DFT results

formula	symmetry	case	method	remark	result	observed
Cd2ClBr3	-	sheet	DFT-PBE	-	electron affinity 4.05 eV	-
Ti2GaAl	Cmmm	+1.5% uniaxial strain along [010]	DFT-r2SCAN	-	lowest optical phonon at the zone centre (negative if imaginary) 140.1 cm⁻¹	-
Ca$_{2}$AuScO$_{4}$	P4/mmm, No. 123	-	MACE-MPA-0 (machine-learned potential)	without LO-TO splitting	highest zone-center phonon frequency 587 cm⁻¹	-
vanadium(IV) selenide (VSe$_{2}$)	-	nanosheet, uniaxially strained by +3% along a shortest lattice vector, transverse dimensions unchanged	MACE-MPA-0 (machine-learned potential)	-	energy relative to the unstrained cell 5.283 meV/atom; uniaxial stress, positive in tension 1.696 N/m	-
Sr$_{2}$CdFeO$_{4}$	I4/mmm, No. 139	-	DFT-PBEsol	-	formation energy -1.95 eV per atom	-
PtSeTe	P3m1, No. 156	-1.2% strain applied along the [11$\bar{2}$0] axis	DFT-PBEsol	-	density of states within about 0.2 eV of the Fermi level 0.339 states/eV per atom; energy relative to the unstrained cell 1.236 meV/atom; uniaxial stress, positive in tension -1.457 GPa	-
LiCr$_{2}$InF$_{8}$	I422, No. 97	+2.4% biaxial strain parallel to (001)	DFT-PBE	-	strain normal to the (001) plane -1.164 %	-
Mg$_{3}$SeTe$_{2}$	I$\bar{4}$m2, No. 119	-	SevenNet-0 (machine-learned potential)	-	volume 31.7 Å³ per atom	-
ordered W$_{0.75}$Mo$_{0.25}$O$_{3}$	Cm, No. 8	-	DFT-PBEsol	-	calculated smallest direct gap 1.079 eV	-
LaH$_{2}$F	P6/mmm, No. 191	+2% strain applied along the [11$\bar{2}$0] axis	DFT-PBEsol	-	lowest optical phonon at the zone centre (negative if imaginary) 47.77 cm⁻¹; mean electronic relative permittivity 3.992	-
ordered Hf$_{0.5}$Ti$_{0.5}$MoSi$_{4}$	Pm, No. 6	-	DFT-r2SCAN	-	formation energy -0.32 eV per atom	-
paraelectric lithium metaniobate	-	-0.5% biaxial strain parallel to (11$\bar{2}$0)	PET-OMAD-S (machine-learned potential)	-	energy relative to the unstrained cell 0.498 meV/atom; mean in-plane stress, positive in tension -1.522 GPa	-
FeNi$_{3}$GaAl$_{3}$	P4mm, No. 99	-	DFT (LDA)	-	volume 11.4 Å³ per atom	-
ordered Ta$_{1.5}$Nb$_{0.5}$O$_{5}$	Pm, No. 6	-2.4% biaxial strain parallel to (001)	DFT-PBEsol	-	calculated band gap 2.11 eV	-
ordered ScIn$_{0.5}$Al$_{0.5}$O$_{3}$	R3, No. 146	-	DFT-PBE	doubtful	hole mass (harmonic mean over directions) 1.871 m_e	-
B1 gallium monoarsenide	-	-	MACE-MPA-0 (machine-learned potential)	-	longitudinal speed of sound in a polycrystal 4.382 km/s; transverse speed of sound in a polycrystal 2.364 km/s; elastic Debye temperature 294.7 K	GaAs (F-43m): transverse speed of sound 3.35 km/s (300 K), Debye temperature 344 K (0 K); GaAs (cubic, F-43m): longitudinal speed of sound 5.2 km/s